Computed values

With r2SCAN+rVV10, we obtain for NaPdPSe₄ (I4/mcm, No. 140) a mean Bader charge (Na) of 0.87 e, a mean Bader charge (Pd) of 0.20 e, a mean Bader charge (P) of 0.50 e and a mean Bader charge (Se) of -0.39 e. With r2SCAN, we obtain for YZrIr intermetallic (Pnma, No. 62) a mean Bader charge (Y) of 1.58 e, a mean Bader charge (Zr) of 1.33 e and a mean Bader charge (Ir) of -2.91 e. With r2SCAN+rVV10, we obtain for Cs₃Sr₂Br₅Cl₂ (I4/mmm, No. 139) a mean Bader charge (Cs) of 0.88 e, a mean Bader charge (Sr) of 1.57 e, a mean Bader charge (Br) of -0.82 e and a mean Bader charge (Cl) of -0.85 e. Calculations on C₁₆H₁₄IN₅ (P2₁, No. 4) with r2SCAN+rVV10 yield a mean Bader charge (C) of 0.11 e, a mean Bader charge (H) of 0.09 e, a mean Bader charge (N) of -0.63 e and a mean Bader charge (I) of 0.09 e. With r2SCAN+rVV10, we obtain for Ag₃BiSe₃ (silver bismuth selenide) (R3̄, No. 148) a mean Bader charge (Ag) of 0.28 e, a mean Bader charge (Bi) of 1.15 e and a mean Bader charge (Se) of -0.67 e. Calculations on SrCuAl₂Si (strontium copper aluminum silicide) (I4mm, No. 107) with r2SCAN yield a mean Bader charge (Sr) of 1.33 e, a mean Bader charge (Cu) of -1.76 e, a mean Bader charge (Al) of 1.24 e and a mean Bader charge (Si) of -2.05 e. Calculations on Y₂Co₄InGe₃ (yttrium cobalt indium germanide) (P4̄m2, No. 115) with r2SCAN yield a mean Bader charge (Y) of 1.73 e, a mean Bader charge (Co) of -0.45 e, a mean Bader charge (In) of 0.05 e and a mean Bader charge (Ge) of -0.57 e. With r2SCAN, we obtain for Sr₂Au₆Al₃ intermetallic (R3̄c, No. 167) a mean Bader charge (Sr) of 1.46 e, a mean Bader charge (Au) of -1.28 e and a mean Bader charge (Al) of 1.59 e.